Task: estimate the PET-OMat-S (machine-learned potential) result for HfV4Mo (No. 65) (remark: without LO-TO splitting).
Answer: highest phonon wavenumber at q = 0 (without LO–TO splitting) 273 cm⁻¹

Task: estimate the DFT-LDA result for graphite (carbon) (No. 194) (+4.5% shear, axes [11-20] and [0001]).
Answer: strain-induced change in total energy 0.295 meV per atom and σ_shear 0.246 GPa

Task: estimate the DFT (PBEsol) result for TiMoFe (No. 74) (using the ScMoFe cell parameters).
Answer: calculated band-gap energy 0.00 eV

Task: estimate the M08-SO result for ordered In0.6Al0.4P (No. 160).
Answer: E_onset (α = 10 μm⁻¹) 4.708 eV, reflectivity at 589 nm 20.10 %, real part of the complex refractive index at 589 nm 2.625, optical extinction coefficient at a wavelength of 589 nm 0.000, real part of the complex refractive index at 193 nm 4.292 and optical extinction coefficient at a wavelength of 193 nm 1.864

Q: What does HSE06+D3 give for ordered Hf0.75Zr0.25S2 (No. 166) (ε_[1-100] = +1.2%, uniaxial)?
A: The me* is 0.49 m0.

Task: estimate the BEEF-vdW result for Bi4SSeTe4 (No. 160) (ε_[11-20] = -1%, uniaxial).
Answer: calculated direct gap Eg,dir 0.254 eV

Task: estimate the DFT (PBEsol) result for BaSn2Te3 (P-3m1) (P3m1 order with 33% unlike pairs).
Answer: formation energy from the elements -0.74 eV atom⁻¹

Task: estimate the DFT (PBEsol) result for SrAg2S2 (P-3m1).
Answer: average volume per atom 21.3 Å3/atom

Q: What does DFT (r2SCAN) give for In4N3P (No. 8) (+1.6% (001) biaxial strain)?
A: The first-shell P bond distance (max.) is 2.490 Å and the lattice strain Δd/d0 of the (001) planes is -1.430 %.

Q: What does DFT (r2SCAN) give for NaPdSb (No. 194) (remark: doubtful)?
A: The density of states N(E) averaged over approximately EF ± 0.2 eV is 0.484 states/eV per atom.

Q: What does DFT (PBEsol) give for CuMgSe2 (No. 36)?
A: The calculated band-gap energy is 0.00 eV.

Task: estimate the hybrid DFT (HSE06) result for Mg2SnBeSe4 (No. 12).
Answer: calculated direct gap Eg,dir 1.913 eV

Task: estimate the DFT-LDA result for Nb3Ru4In (No. 166) (-1.5% (0001) biaxial strain).
Answer: calculated band-gap energy 0.00 eV

Q: What does WC give for Na2GeI4 (No. 139) (remark: doubtful: it includes the strain energy of another functional's geometry)?
A: The formation energy from the elements is -0.90 eV atom⁻¹.

Q: What does MACE-MPA-0 (machine-learned potential) give for LuMn2Sn2 (No. 139) (-3% (100) biaxial strain) (remark: not the ground state)?
A: The strain-induced change in total energy is 8.368 meV per atom and the average of the two in-plane principal stresses (tension taken as positive) is -2.243 GPa.

Q: What does PET-OMat-S (machine-learned potential) give for Cd5MgSTe5 (No. 25)?
A: The bulk elastic modulus is 37 GPa.

Q: What does DFT (PBEsol) give for Pb4MgS3Se2 (No. 107)?
A: The me* is 0.25 m0.

Task: estimate the DFT-LDA result for Nb4VRh5 (No. 123) (+1.5% (001) biaxial strain).
Answer: calculated band-gap energy 0.00 eV

Task: estimate the PBEsol+DMFT result for CoIrAgCu (No. 25).
Answer: largest long-lived d-shell local moment in the paramagnetic state 1.372 μB, largest unscreened (instantaneous) d-shell local moment 1.802 μB and quasi-particle mass in units of the bare band mass 3.226

Q: What does DFT (PBEsol) give for Ta3FePt (Cmme)?
A: The average volume per atom is 15.9 Å3/atom.

Task: estimate the DFT (PBEsol) result for Ba4AsO6 (No. 167).
Answer: isotropic shear modulus μ (Hill approximation) 36.98 GPa, Young's modulus (Voigt–Reuss–Hill average) 95.81 GPa, elastic stiffness coefficient c11 127.0 GPa, elastic stiffness coefficient c12 55.57 GPa, elastic stiffness coefficient c13 42.39 GPa and elastic stiffness coefficient c33 170.9 GPa

Q: What does DFT (PBEsol) give for Ag3TeO3F3 (No. 146)?
A: The average volume per atom is 14.2 Å3/atom.

Q: What does LAK give for LiGaPb2O6 (No. 162) (remark: doubtful: it includes the strain energy of another functional's geometry)?
A: The formation energy from the elements is -1.35 eV atom⁻¹.

Q: What does PET-OMat-S (machine-learned potential) give for Ba2VO4 (I4/mmm)?
A: The elastic stiffness coefficient c44 is 33.59 GPa, the νH is 0.280, the longitudinal wave velocity of the polycrystalline aggregate is 5.072 km/s, the vt (polycrystal) is 2.802 km/s and the Debye temperature derived from elastic moduli is 370.3 K.

Task: estimate the DFT (PBEsol) result for Zn2Hg2SSe3 (P3m1).
Answer: minimum optical phonon frequency ω_min at the Γ point (imaginary modes negative) 23.71 cm⁻¹

Task: estimate the AM05 result for CoPdCu4Zn6 (No. 139).
Answer: density of states N(E) averaged over approximately EF ± 0.4 eV 0.379 states/eV per atom

Task: estimate the PBEsol+DMFT result for Ru6Ge2Si (No. 189).
Answer: largest long-lived d-shell local moment in the paramagnetic state 0.214 μB, largest unscreened (instantaneous) d-shell local moment 1.549 μB and quasi-particle mass in units of the bare band mass 1.246

Task: estimate the optB88-vdW result for NbMo (Pm-3m).
Answer: average volume per atom 17.0 Å3/atom

Task: estimate the DFT (PBEsol) result for NiPtBi3 (No. 11) (under an applied pressure of 2 GPa).
Answer: density of states N(E) averaged over approximately EF ± 0.2 eV 0.493 states/eV per atom

Task: estimate the DFT (PBEsol) result for Cu2MnHfS4 (No. 42).
Answer: longitudinal wave velocity of the polycrystalline aggregate 4.367 km/s, vt (polycrystal) 1.701 km/s and Debye temperature derived from elastic moduli 214.0 K

Q: What does evGW0@r²SCAN give for Zn6STe5 (No. 156)?
A: The calculated direct gap Eg,dir is 1.732 eV.

Task: estimate the TM result for Sr2ZrPt3Sb4 (No. 115) (+2.4% (001) biaxial strain).
Answer: average volume per atom 24.2 Å3/atom